the gas-phase dissociative ionization e⁻ + Se(vinyl)2 → Se(vinyl) + C2H3⁺ + 2 e⁻ was studied in PBE0-D3(BJ)//ωB97X-D3(BJ) (remark: not checked against measurements), where its thermochemical reaction threshold ΔE(0 K) equals 11.69 eV. Within ωB97M-V//ωB97X-D3(BJ), the gas-phase ion-pair formation e⁻ + Me2O → OCH3⁺ (rearranged) + CH3⁻ + e⁻ (parent molecule: dimethyl ether) (remark: not checked against measurements) is found to have a thermochemical reaction threshold ΔE(0 K) of 10.61 eV. the reaction MoCl4Br(g) + e⁻ → MoCl4⁻(g) + Br(g) was studied in ωB97M-V//ωB97X-D3(BJ) (remark: not checked against measurements; far from the other functionals), where its thermochemical reaction threshold ΔE(0 K) equals -1.93 eV. the gas-phase DEA reaction BFCl2 + e⁻ → BFCl + Cl⁻ was studied in r2SCAN-D4//ωB97X-D3(BJ) (remark: not checked against measurements), where its thermochemical reaction threshold ΔE(0 K) equals 1.47 eV. Within r2SCAN-D4//ωB97X-D3(BJ), the gas-phase dissociative electron attachment e⁻ + AlMe2Et → AlMe2⁻ + C2H5 (remark: not checked against measurements) is found to have a thermochemical reaction threshold ΔE(0 K) of 2.25 eV. Within ωB97M-V//ωB97X-D3(BJ), the gas-phase dissociative electron attachment e⁻ + Ru(Me-amd)(CO)2 → Ru(Me-amd)(CO)⁻ + CO (Me-amd: N,N'-dimethylacetamidinato) (remark: not checked against measurements) is found to have a thermochemical reaction threshold ΔE(0 K) of 1.21 eV. the gas-phase reaction e + PO → O⁺ + P + 2e was studied in ωB97M-V//ωB97X-D3(BJ) (remark: not checked against measurements; unsure, as CCSD(T) disagrees), where its thermochemical reaction threshold ΔE(0 K) equals 20.02 eV. Within ωB97M-V//ωB97X-D3(BJ), the gas-phase dissociative ionization e⁻ + SiMe2 → SiMe + CH3⁺ + 2 e⁻ (remark: not checked against measurements) is found to have a thermochemical reaction threshold ΔE(0 K) of 12.96 eV. the gas-phase ion-pair formation e⁻ + AlMePh → AlMe⁺ + Ph⁻ + e⁻ was studied in B2GP-PLYP-D3(BJ)//ωB97X-D3(BJ) (remark: not checked against measurements), where its thermochemical reaction threshold ΔE(0 K) equals 9.03 eV. electron-impact ion-pair formation from gas-phase In(OH)3 yielding In(OH)2⁺ and OH⁻ was studied in PBE0-D3(BJ)//ωB97X-D3(BJ) (remark: not checked against measurements), where its thermochemical reaction threshold ΔE(0 K) equals 9.48 eV. the gas-phase dissociative ionization e⁻ + PhCHO → Ph⁺ + HCO + 2 e⁻ (parent molecule: benzaldehyde) was studied in ωB97M-V//ωB97X-D3(BJ), where its thermochemical reaction threshold ΔE(0 K) equals 12.30 eV. Within ωB97M-V//ωB97X-D3(BJ), the gas-phase dissociative ionization e⁻ + MoCpCl2 → MoCpCl + Cl⁺ + 2 e⁻ (remark: not checked against measurements) is found to have a thermochemical reaction threshold ΔE(0 K) of 16.89 eV. the gas-phase dissociative ionization e⁻ + LaOBr → LaBr⁺ + O + 2 e⁻ was studied in ωB97M-V//ωB97X-D3(BJ) (remark: not checked against measurements), where its thermochemical reaction threshold ΔE(0 K) equals 13.29 eV. the gas-phase dissociative electron attachment e⁻ + GeH3(OSiMe3) → GeH2(OSiMe3)⁻ + H was studied in ωB97M-V//ωB97X-D3(BJ) (remark: not checked against measurements), where its thermochemical reaction threshold ΔE(0 K) equals 1.49 eV. the gas-phase dissociative electron attachment e⁻ + iPrCpH → C5H5⁻ (SMILES [C]1=CC=CC1) + iPr (parent molecule: 1-isopropylcyclopentadiene) was studied in r2SCAN-D4//ωB97X-D3(BJ) (remark: not checked against measurements), where its thermochemical reaction threshold ΔE(0 K) equals 2.99 eV. Within B2GP-PLYP-D3(BJ)//ωB97X-D3(BJ), the gas-phase dissociative electron attachment e⁻ + In(dmae) → In + dmae⁻ (dmae: 2-dimethylaminoethoxo) (remark: not checked against measurements) is found to have a thermochemical reaction threshold ΔE(0 K) of 2.20 eV.